When the neutral Sb(Al) defect in AlInNSb (#156) (periodic cell with 36 atoms) is calculated with DFT-PBEsol, the density of states N(E) averaged over approximately E_F ± 0.4 eV is 0.268 states/eV per atom. When Sn2S2SeTe (P3m1) (under +1% of biaxial strain in the (0001) plane (on the ordered crystal's own axes)) is calculated with PBE+D2, the density of states N(E) averaged over approximately E_F ± 0.4 eV is 0.249 states/eV per atom. We ran DFT-PBEsol on AlCNbTi (#164) and found that its density of states N(E) averaged over approximately E_F ± 0.4 eV is 0.340 states/eV per atom. When a neutral Ru-on-Cu antisite in BaCuRuAs2 (I-4m2) (25-atom cell) is calculated with DFT-PBEsol, the density of states N(E) averaged over approximately E_F ± 0.4 eV is 0.711 states/eV per atom. When CrN₃Sr₃ (#176) is calculated with DFT-PBEsol, the density of states N(E) averaged over approximately E_F ± 0.4 eV is 0.285 states/eV per atom. When CNTa₄ (#164) is calculated with vdW-DF-cx, the density of states N(E) averaged over approximately E_F ± 0.4 eV is 0.351 states/eV per atom. When the Si(As) defect in ThCr2Si2-type As₂BaRu₂ (#139) (x_Si = 6.25%) is calculated with DFT-PBEsol, the density of states N(E) averaged over approximately E_F ± 0.4 eV is 0.398 states/eV per atom. We ran DFT (LDA) on a (112̄0) slab of breithauptite (NiSb) (#194) (5.9 Å thick) and found that its density of states N(E) averaged over approximately E_F ± 0.4 eV is 0.693 states/eV per atom. We ran DFT-PBE on the neutral V(C) defect in rock salt CTi (periodic cell with 32 atoms) and found that its density of states N(E) averaged over approximately E_F ± 0.4 eV is 0.233 states/eV per atom. When a neutral Ge vacancy (next to 1 Ge and 3 Sn) in SnGe (P-3m1) (32-atom cell) is calculated with DFT (r2SCAN), the density of states N(E) averaged over approximately E_F ± 0.4 eV is 0.164 states/eV per atom. We ran DFT (LDA) on Bi substituting for Te (site 2 of 3) in Pd5NiTe6 (P-3m1) (5.56% Bi) and found that its density of states N(E) averaged over approximately E_F ± 0.4 eV is 0.564 states/eV per atom. When the neutral Hᵢ defect in ordered Hf₀.₆Zr₀.₄N (#166) (periodic cell with 30 atoms) is calculated with DFT (r2SCAN), the density of states N(E) averaged over approximately E_F ± 0.4 eV is 0.288 states/eV per atom. When the P(S) defect (site 3 of 4) in Mo₃NbS₈ (#25) (x_P = 12.5%) is calculated with r2SCAN+D3(BJ) (remark: doubtful), the density of states N(E) averaged over approximately E_F ± 0.4 eV is 0.379 states/eV per atom. When 312 MAX phase C₂GeTi₃ is calculated with DFT-PBE, the density of states N(E) averaged over approximately E_F ± 0.4 eV is 0.315 states/eV per atom. We ran vdW-DF-C09 on Fe substituting for Cr in CrTe (Fm-3m) (1 in 16) and found that its density of states N(E) averaged over approximately E_F ± 0.4 eV is 0.547 states/eV per atom, its spin polarization near E_F is 48.59 %, its total spin magnetic moment of the cell is 63.02 μ_B and its maximum spin magnetic moment on a single atom is 4.061 μ_B. We ran DFT (LDA) on ordered Hf₀.₅Ti₀.₅Si (#26) (remark: doubtful: the average over energy may be far from the value at the Fermi level itself, and can even change the other way) and found that its density of states N(E) averaged over approximately E_F ± 0.4 eV is 0.376 states/eV per atom. We ran WC on Br substituting for O (next to 2 Ta and 1 W) in TaWO4 (Cmmm) (12.5% Br) and found that its density of states N(E) averaged over approximately E_F ± 0.4 eV is 0.360 states/eV per atom. When Cl substituting for O (4-fold site) in SrRuO3 (Imma) (16.7% Cl) is calculated with DFT-PBEsol, the density of states N(E) averaged over approximately E_F ± 0.4 eV is 0.564 states/eV per atom, the spin polarization near E_F is -27.00 %, the total spin magnetic moment of the cell is 2.534 μ_B and the maximum spin magnetic moment on a single atom is 0.923 μ_B. We ran DFT-PBE on the As(Si) defect (3-fold site) in RuSiW (#157) (substituted fraction x = 1/9) (remark: doubtful: the average over energy may be far from the value at the Fermi level itself, and can even change the other way) and found that its density of states N(E) averaged over approximately E_F ± 0.4 eV is 0.861 states/eV per atom. We ran DFT (LDA) on the neutral Liᵢ defect in hcp Li (periodic cell with 48 atoms) and found that its density of states N(E) averaged over approximately E_F ± 0.4 eV is 0.452 states/eV per atom. When Al₆TiW (#123) is calculated with DFT-PBEsol, the density of states N(E) averaged over approximately E_F ± 0.4 eV is 0.364 states/eV per atom. We ran MS2 on Co₅PdPt₄ (#123) and found that its density of states N(E) averaged over approximately E_F ± 0.4 eV is 0.697 states/eV per atom, its spin polarization near E_F is -39.60 % and its maximum spin magnetic moment on a single atom is 1.968 μ_B. We ran DFT-PBE on the neutral Nb(Zr) defect (site 2 of 2) in C₄NbZr₃ (#166) (periodic cell with 32 atoms) and found that its density of states N(E) averaged over approximately E_F ± 0.4 eV is 0.257 states/eV per atom. When the neutral V(Os) defect in rutile O₂Os (periodic cell with 24 atoms) is calculated with DFT-PBEsol, the density of states N(E) averaged over approximately E_F ± 0.4 eV is 0.616 states/eV per atom.